1. rutile TiO2 [P42/mnm], Al on Ti's site next to a vacancy of O, charge 0, spin 1/2, about C1 symmetry, nucleus: Ti with 6 O at 1.99 to 2.08 Å, with the most spin: DD-PBE0 on HSE06 geometries atomic spin population (Voronoi partitioning) 0.603 electrons
2. elementary step CH3F* + * → CH3* + F* on C54-TiSi2(111) with Si termination: RPBE//rev-vdW-DF2 activation barrier relative to the adsorbed reactant 0.91 eV, apparent activation barrier, referenced to the gas-phase reactant 0.97 eV
3. amorphous InGaZnO4 of low density (5.53 g/cm³), O atom (neighbours Ga at 1.82 Å (which has 4 O), Zn at 1.94 Å (4 O), Zn at 2.00 Å (4 O), Zn at 2.27 Å (4 O); 2.47 Å from the defect) at interstitial H (charge 0; as H on metal; nearest metals Zn at 1.8 Å, Zn at 1.8 Å, Zn at 2.5 Å, Zn at 2.6 Å and Ga at 2.8 Å): LAK on r²SCAN geometries (remark: a learned potential made the glass; the structure isn't a minimum in HSE06; this form is never the stable one in HSE06) l = 0 component of the spin population in the atom's PAW augmentation sphere 0.004 electrons, p-orbital spin population in the atom's PAW sphere 0.102 electrons
4. fluorinated monoclinic HfO2(-111), with 18.3 F per nm², reaction Hf(CH3COO)* + F* + CH3COOH(g) → Hf(CH3COO)2* + HF(g) at a top Hf atom (originally bonded to already come out onto the surface, 6.3 Å from its site, and has 6 F), in a rebuilt form of the surface, 1.31 nm² cell: ωB97M-V//r²SCAN+rVV10 (remark: not checked against measurements; a state may be metastable; crowded by its periodic images; the surface has many rebuilt forms, and lower ones may exist; the surface is metastable, as it has a lower form) reaction energy of the ligand's uptake -0.58 eV
5. wurtzite GaN, vacancy–F complex (V(Ga)–F(N)), charge +2, spin 3/2, about Cs symmetry, nucleus: Ga with 4 N at 1.93 to 1.94 Å, 1.93 Å from the atom with the most spin: PBEsol on HSE06 geometries (remark: a state with opposed spins is lower; the ground state is unsure; the isotropic part lacks core polarization) A_iso(⁶⁹Ga) -30.2 MHz, axial hyperfine coupling constant b of ⁶⁹Ga (with A∥ = a + 2b) -0.54 MHz
6. SiOCH, modeled as methylated amorphous SiO2 with 2.8 Si-CH3 and 1.4 OH per nm², reaction MeSH → SMe* + H* (by S-H scission, opening one of the surface's Si-O bonds; MeSH = methanethiol), 1.45 nm² cell: r²SCAN+rVV10 (remark: this method missed its lab check on barriers; one patch of a glass that a learned potential made; the slab may have a lower form) activation energy from the adsorbed state 1.44 eV, ETS − E(separated reactants) 0.89 eV
7. aqueous equilibrium [VOF4]²⁻ + F⁻ ⇌ [VOF5]³⁻: ωB97M-V/SMD//B3LYP-D4 with no outer waters (remark: this method missed its lab check; the method's mean absolute error on like measurements is 8.1 log units) log10 of the complex formation constant at 25 °C -1.0, standard reaction Gibbs energy at 25 °C 5.5 kJ mol⁻¹
8. amorphous InGaZnO_x (In/Ga/Zn molar ratio 3/1/2), O atom (bonded to 3 In and 1 Zn; 3.40 Å from the defect) at an O vacancy (charge +2; the missing O was bonded to 2 In and 1 Zn; nearest metals Zn at 2.0 Å, In at 2.3 Å, In at 2.6 Å, Ga at 3.2 Å and Zn at 3.3 Å): r2SCAN (remark: not checked against measurements; a learned potential made the glass; without the cell's charged background, about 0.2 eV higher per unit of positive charge; with the core hole its sign may differ) O 1s binding energy shift in the initial-state approximation, relative to the O mean in the pristine film 0.33 eV, defect-induced initial-state shift in the O 1s binding energy of the same atom 0.08 eV
9. clean Mo(110) surface, reaction Mo(NMe2)4 → Mo(NMe2)3* + NMe2* (Mo(NMe2)4 = tetrakis(dimethylamido)molybdenum) at a full inhibitor layer of bis(dimethylamino)dimethylsilane (bound by SiMe2(NMe2)2 → SiC6H17N2* + ½ H2; 2.0 per nm²), less one molecule per cell,, 1.54 nm² cell, gas at 10 Pa: transition-state theory on rev-vdW-DF2//r²SCAN+rVV10 (remark: not checked against measurements; from a constrained structure, not a true saddle; the inhibitors move aside, over an unknown barrier; with estimated vibrations) activation energy for reaction out of the adsorbed state from the Arrhenius equation at 250 °C 0.34 eV, log10 of the forward rate constant from the adsorbed state (s⁻¹) at 250 °C 9.8, decadic logarithm of the reverse reaction rate constant, k in s⁻¹, at 250 °C 6.8, base-10 logarithm of the per-site forward rate in s⁻¹ at 250 °C, assuming no reverse reaction 4.1
10. Si(100)-2×1 with the dangling bond of every dimer atom saturated by one H, etch step (*Si)2SiBr2 + HBr(g) → (*Si)SiBr3 + *SiH (HBr breaking the Si-Si back bond; once the site has reacted with 1 HBr), 1.18 nm² cell: transition-state theory on r²SCAN+rVV10 (remark: this method missed its lab check on barriers) log10 of the reaction rate per free site in s⁻¹ from the gas phase at 1 Torr and 25 °C -16.8, log10 of the reaction rate per free site in s⁻¹ from the gas phase at 1 Torr and 250 °C -8.3, log10 of the reaction rate per free site in s⁻¹ from the gas phase at 1 Torr and 600 °C -3.7, base-10 logarithm of the first-order rate constant in s⁻¹ for reaction of the adsorbed reactant at 25 °C -9.9, base-10 logarithm of the first-order rate constant in s⁻¹ for reaction of the adsorbed reactant at 250 °C -0.6
11. amorphous InGaZnO_x (In/Ga/Zn molar ratio 1/4/1), O atom (bonded to 2 Ga and 1 Zn at 1.81 to 2.00 Å), defect-free, quenched sample 2: r2SCAN (remark: such values missed their lab check; a learned potential made the glass) ¹⁷O quadrupole coupling C_Q (eQV_zz/h) 4.72 MHz, asymmetry parameter of the nuclear quadrupole interaction 0.72
12. germanium-doped rocksalt AlN, dopant site fraction 18.8%, compensating cation-vacancy site fraction 6.25%, stress-free, one quasi-random Al36Ge9N48 cell: HSE06 on r²SCAN+rVV10 geometries (remark: the same calculation in r2SCAN+rVV10 missed its lab check) total energy difference with respect to the wurtzite phase 365.1 meV per formula unit
13. the gas-phase dissociative ionization e⁻ + IrCl3(NH2) → IrCl3 + NH2⁺ + 2 e⁻: r²SCAN-D4//ωB97X-D3(BJ) (remark: not checked against measurements) 0 K thermochemical limit for the reaction 13.76 eV
14. OH adsorbed on hydroxylated β-Ga2O3(010), with 5.8 terminal OH and 5.8 bridging OH per nm², coverage 0.73 per nm², intact: HSE06-D3//r²SCAN+rVV10 (remark: not checked against measurements) E_slab+ads − E_slab − E_ads,free -0.75 eV
15. a-Ga-Zn-O (cation ratio Ga:Zn = 1:1), Ga atom (bonded to 4 O; 3.92 Å from the defect) at an O vacancy (charge +2; the missing O was bonded to 1 Ga and 2 Zn; nearest metals Ga at 1.8 Å, Zn at 2.1 Å, Zn at 2.2 Å, Ga at 3.2 Å and Zn at 3.5 Å): HSE06 on r²SCAN geometries (remark: such values missed their lab check; a learned potential made the glass) gallium-71 quadrupolar coupling C_Q 15.3 MHz
16. hydroxylated monoclinic ZrO2(-111), with 4.5 bridging OH per nm², reaction O-[C3H9Si]* + HfCl4 → O-HfCl3* + [C3H9Si]Cl at a full inhibitor layer of (dimethylamino)trimethylsilane (bound by SiMe3(NMe2) + H* → SiC3H9* + C2H7N; 3.0 per nm²), 1.33 nm² cell: ωB97M-V//r²SCAN+rVV10 (remark: not checked against measurements) ΔE_rxn (separated reactants → adsorbed products) -0.88 eV, net reaction energy with reactants and products at infinite separation -0.97 eV
17. an isolated pair of neutral Al and K atoms, lowest electronic state found, spin-unrestricted: scalar-relativistic LDA (remark: unlike r2SCAN's) twice the total spin projection (2S_z) at 0.15 Å 0.00, twice the total spin projection (2S_z) at 0.5 Å 2, twice the total spin projection (2S_z) at 0.6 Å 2, twice the total spin projection (2S_z) at 0.7 Å 2, twice the total spin projection (2S_z) at 0.8 Å 2
18. Co3 Ga16 Y4 [P4/mmm], r2SCAN structure: r²SCAN+SOC + Boltzmann transport with a constant mean free path (remark: the same calculation in r2SCAN missed its lab check; so anisotropic that a polycrystal's value can lie far from the mean) low-field Hall coefficient R0 for H ∥ a at T = 295 K -17.4 ×10⁻¹⁰ m³/C, 295 K low-field ordinary Hall coefficient (B along c, electrons negative, holes positive) 0.707 ×10⁻¹⁰ m³/C, orientationally averaged weak-field ordinary Hall coefficient at 295 K -11.3 ×10⁻¹⁰ m³/C
19. P at the Σ7 (321)[-111] symmetric tilt grain boundary in fcc Rh, 1.23 solute atoms per nm²: RPBE (remark: the same calculation in r2SCAN missed its lab check) ΔE_seg of the lowest-energy segregation site vs. the most stable bulk Rh site (negative = favourable) -1.65 eV
20. Ruddlesden-Popper Sr3Zr2O7, stress-free, space group Cmc21, the ideal Ruddlesden-Popper cell's axes a ≤ b: LDA (remark: not checked against measurements) average polar shift of Zr in the a direction 0.020 Å, site-averaged Zr polar displacement δb 0.020 Å, c component of the average Zr polar displacement 0.000 Å, point-charge polarization with formal ionic charges 7.0 μC/cm2
21. gas-phase reaction CH3NC(CH3)NCO → CH3NCCH2 + NHCO: transition-state theory on CCSD(T)//ωB97M-V with Lindemann falloff (remark: the same calculation in ωB97M-V missed its lab check on main-group rates) log₁₀ of the unimolecular rate constant k_uni (s⁻¹) at 300 °C in 100 Pa of N2 -2.6
22. phenol adsorbed on Si0.5Ge0.5(100)-(2×1), with one H on each dimer atom, coverage 0.82 per nm², intact: r²SCAN+rVV10 (remark: not checked against measurements; one random arrangement of the alloy) E_slab+ads − E_slab − E_ads,free -0.36 eV
23. helium–nitrogen neutral-atom pair in isolation, lowest electronic state found: scalar-relativistic r²SCAN HOMO energy at 0.6 Å -7.34 eV, HOMO energy at 0.7 Å -6.98 eV, HOMO energy at 0.8 Å -6.66 eV, HOMO energy at 0.9 Å -6.40 eV, HOMO energy at 1 Å -6.21 eV, HOMO energy at 1.1 Å -6.08 eV
24. the aqueous cleavage of the Al-O bond of Al(OH)F(H2O)-OAl(OH)2(H2O) (a cluster model of Al2O3) by HF with H3O⁺, 3 further explicit waters, etchant at 1 mol/L, its parts already together, a path on which the metal first binds the new group: ωB97M-V/SMD//B3LYP-D4 (remark: this method missed its lab check; includes the metal's uptake of water; the metal may hold too few waters; forms with a further bridge, which can be much lower, were left out) ΔE_elec of the reactant complex vs. separated reactants -167.6 kJ mol⁻¹, Eel(TS1) − Eel(separated reactants) for Al–F bond formation with H transfer -109.5 kJ mol⁻¹, electronic energy change from separated reactants to the intermediate in which the metal has gained a ligand other than water and the bond is still intact -188.3 kJ mol⁻¹, electronic energy change from the isolated reactants to transition state 2 (Al-O bond dissociation) -143.1 kJ mol⁻¹, electronic energy ΔE of the product complex referenced to the free reactants -158.1 kJ mol⁻¹
25. trigonal BaSi2 [P-3m1], r2SCAN structure: HSE06 ρλ along the a axis at constant λ 29.7 ×10⁻¹⁶ Ω m², resistivity–mean free path product for transport along c, constant-λ approximation 38.1 ×10⁻¹⁶ Ω m², ρ0λ from the directionally averaged conductivity in the constant-mean-free-path approximation 32.0 ×10⁻¹⁶ Ω m²
26. B3 AlAs, Al-site Pd: r2SCAN Bader charge on Pd for defect charge state q = -2 -0.19 e
27. gas-phase reaction Y(NHMe)3 → YH(NHMe)2 + HN=CH2: CCSD(T)//PBE0-D3(BJ) (remark: not checked against measurements; the saddle lies below the separated products) ΔH^‡(298 K), single step 113.7 kJ mol⁻¹
28. gas-phase reaction Al(CH3)ClF → Al(CH3)F + Cl: optB88-vdW//PBE0-D3(BJ) (remark: not checked against measurements) molar reaction enthalpy at 298 K 477.1 kJ mol⁻¹
29. BMe3 adsorbed on bare NiSi(010), in the setting Pnma, whose b is the shortest axis, coverage 0.89 per nm², intact: r²SCAN+rVV10 (remark: the thin slab distorts; the surface is metastable, as it has a lower form) adsorbate net charge from Bader analysis -0.43 e, ΔΦ -0.62 eV
30. Ca-doped tetragonal (P42/nmc) ZrO2 with Ca on 6.25% of cation sites and compensating vacancies on 3.12% of O sites, stress-free, one quasi-random Zr30Ca2O62 cell: r2SCAN (remark: the same calculation in r2SCAN+rVV10 missed its lab check; the tetragonal cell is distorted, and is tetragonal only on average; the cell is held, and may deform if free; functionals disagree widely) average clamped static dielectric constant 56.9, minimum principal static dielectric constant (clamped, constant strain) 26.4, second-largest principal static permittivity at constant strain 47.6, greatest principal value of the static relative permittivity tensor at zero strain change 96.8
31. Ge4Se3S [P-1], B on Ge's site, an ordered alloy, on the 2i site with 3 Se neighbours at a mean 2.55 Å, with the pure elements as reservoirs: rev-vdW-DF2 with HSE06 band edges (remark: not checked against measurements) E_form (EF at midgap) 1.56 eV, q minimizing the formation energy E_f(q) at EF = Eg/2 above the VBM 1 e
32. clean W(110) surface, reaction Zr(NMe2)4 → C8H23N4Zr* + H* (by C-H scission; Zr(NMe2)4 = tetrakis(dimethylamido)zirconium) at a full inhibitor layer of bis(dimethylamino)dimethylsilane (bound by SiMe2(NMe2)2 → SiC4H12N* + C2H6N*; 1.3 per nm²), less one molecule per cell,, 1.48 nm² cell, gas at 10 Pa: transition-state theory on rev-vdW-DF2//r²SCAN+rVV10 (remark: not checked against measurements; its electronic state is in doubt; with estimated vibrations) activation energy for reaction out of the adsorbed state from the Arrhenius equation at 250 °C 0.33 eV, log10 of the forward rate constant from the adsorbed state (s⁻¹) at 250 °C 9.9, decadic logarithm of the reverse reaction rate constant, k in s⁻¹, at 250 °C 3.7, log10 of the fraction of impinging molecules that react at 250 °C 0.0